* Pd3Pt2NiGe3 (Pm), Si substituting for Pt (4-fold site), 1 in 8: r²SCAN+SOC (remark: doubtful: it includes the strain energy of another functional's geometry) substitution energy E_sub 2.2 eV
* Cu2InAlS4 (I-42m), Zn substituting for Cu, 1 in 8: HSE06 hybrid DFT (remark: doubtful: it includes the strain energy of another functional's geometry) substitution energy E_sub 0.8 eV
* CaAg6Ga4 (P-6m2), Ge-on-Ga substitution (9-fold site), 1 of 12 replaced: DFT-LDA (remark: doubtful: it includes the strain energy of another functional's geometry) substitution energy E_sub 0.4 eV
* double perovskite Ba2NiOsO6, La-on-Ba substitution, 1 of 8 replaced: r2SCAN meta-GGA (remark: doubtful) substitution energy E_sub -2.3 eV
* NbWV2S8 (Imm2), Cl-on-S substitution (site 2 of 4), 1 of 16 replaced: DFT-LDA (remark: doubtful: it includes the strain energy of another functional's geometry) substitution energy E_sub -0.9 eV
* Zr2PdAu3 (P4mm), Cd-on-Pd substitution, 1 of 4 replaced: r²SCAN-L (remark: doubtful: it includes the strain energy of another functional's geometry) substitution energy E_sub 1.6 eV
* BaIrP (P213), C substituting for P, 1 in 16: GGA-PBEsol substitution energy E_sub 3.4 eV
* In3AlP2As2 (Cmm2), S-on-As substitution, 1 of 8 replaced: r2SCAN meta-GGA substitution energy E_sub 0.4 eV
* Pd3InSn2 (C2/m), Cd-on-In substitution, 1 of 6 replaced: GGA-PBEsol substitution energy E_sub 0.5 eV
* LaCoC2 (Amm2), Rh-on-Co substitution, 1 of 8 replaced: DFT-LDA (remark: doubtful: it includes the strain energy of another functional's geometry) substitution energy E_sub 0.1 eV
* FeAl6 (Cmcm), Mn-on-Fe substitution, 1 of 4 replaced: optB86b-vdW (remark: doubtful: it includes the strain energy of another functional's geometry) substitution energy E_sub 0.1 eV
* LuPtAl (Pnma), Hf-on-Lu substitution, 1 of 8 replaced: vdW-DF (remark: doubtful: it includes the strain energy of another functional's geometry) substitution energy E_sub 0.7 eV
* Mn2Ge (P63/mmc), As-on-Mn substitution (11-fold site), 1 of 24 replaced: GGA-PBEsol substitution energy E_sub 1.7 eV
* TiTa5 (P21/m), W-on-Ti substitution, 1 of 4 replaced: OFR2 (remark: doubtful: it includes the strain energy of another functional's geometry) substitution energy E_sub -0.3 eV
* ZnGa2SiAs4 (I-42m), In-on-Ga substitution, 1 of 10 replaced: SG4 (remark: doubtful: it includes the strain energy of another functional's geometry) substitution energy E_sub 0.4 eV
* Hf3Pd4Bi2Sb2 (Fmm2), V substituting for Hf (site 2 of 2), 1 in 9: r²SCAN+D3(BJ)-ATM (remark: doubtful: it includes the strain energy of another functional's geometry) substitution energy E_sub 2.0 eV
* La2Ir4GaSi3 (C222), Ca-on-La substitution, 1 of 6 replaced: GGA-PBEsol substitution energy E_sub 0.7 eV
* HfZrV4 (F-43m), Ti substituting for Hf, 1 in 4: optB88-vdW (remark: doubtful: it includes the strain energy of another functional's geometry) substitution energy E_sub 0.2 eV
* Y2CdGe2 (P4/mbm), Sn-on-Ge substitution, 1 of 12 replaced: DFT-LDA (remark: doubtful: it includes the strain energy of another functional's geometry) substitution energy E_sub 0.6 eV
* SiO2 (P1), Sb substituting for Si (site 1 of 4), 1 in 16: SevenNet-l3i5+D3(BJ) (machine-learned potential) (remark: doubtful: the cell isn't fully relaxed) substitution energy E_sub 5.9 eV
* Ta2Nb4CN5 (P-6m2), P-on-N substitution (site 1 of 3), 1 of 20 replaced: r2SCAN meta-GGA substitution energy E_sub 3.0 eV
* Pt3Se4Te2 (R3), As-on-Te substitution (site 2 of 2), 1 of 8 replaced: TM (remark: doubtful: it includes the strain energy of another functional's geometry) substitution energy E_sub 0.1 eV
* B2 cobalt monoaluminide (Pm-3m), Au-on-Al substitution, 1 of 16 replaced: DFT-LDA (remark: doubtful: it includes the strain energy of another functional's geometry) substitution energy E_sub 2.3 eV
* Y3SnTe2 (C2/m), Zr-on-Y substitution (site 2 of 2), 1 of 15 replaced: r2SCAN meta-GGA substitution energy E_sub 1.7 eV